Simulation summary

Within rev-vdW-DF2, adsorbed MoBr₄ on Mo(110) (remark: some starts fell apart, so it may be short-lived) is found to have a zero-point energy change on adsorption of 0.01 eV, a net Bader charge on the adsorbate of -1.58 e, a work function change on adsorption (one adsorbate per 1.12 nm²) of -0.52 eV and a highest harmonic wavenumber of the adsorbate of 205 cm-1.
cyclopentadiene adsorbed on Ru(0001) was studied in rev-vdW-DF2, where its zero-point energy change on adsorption equals -0.01 eV, its net Bader charge on the adsorbate equals -0.31 e, its work function change on adsorption (one adsorbate per 1.02 nm²) equals -0.97 eV and its highest harmonic wavenumber of the adsorbate equals 3085 cm-1.